Simulation summary

We ran r²SCAN+rVV10 on AsPdRbS₄ (I4/mcm, No. 140) and found that its mean electron mass is 0.70 m_e.

We ran r²SCAN+rVV10 on Sr2ScGaSe5 (Cmc21) and found that its mean electron mass is 0.36 m_e.